Simulation summary

[r2SCAN+rVV10] AlCl₃ adsorbed on bare rutile-phase TiO₂(110), undissociated, 0.87 molecules/nm²: shortest bond from adsorbate Cl to surface Ti = 2.42 Å, shortest bond from adsorbate Al to surface O = 1.90 Å, largest Al-Cl bond length change upon adsorption = 0.320 Å
[rev-vdW-DF2] HfCp2Cl2 adsorbed on bare TiN(100), undissociated, 0.86 molecules/nm² (remark: the program warned about an electronic state): shortest bond from adsorbate Cl to surface Ti = 2.70 Å